Computed values

YScGaN3 (Imm2, no. 44), at 7.5 GPa | PBEsol | electron effective mass 0.33 m_e
Hf3PtSe8 (P-1, no. 2), P-1-ordered | BEEF-vdW (remark: doubtful: the gap is so narrow that the bands may be inverted) | electron effective mass 0.64 m_e